Simulation summary

r²SCAN on HSE06 geometries run on wurtzite AlN [P63mc], K on Al's site, charge +1, spin 3/2, about C3v symmetry, nucleus: N with 4 Al at 1.86 to 1.90 Å, 2.77 Å from the atom with the most spin, mean of 6 alike (remark: a state with opposed spins is lower; the ground state is unsure) finished: C_Q(¹⁴N) = -0.07 MHz, ∫(ρ↑ − ρ↓) dV over the atom's Voronoi cell = 0.051 electrons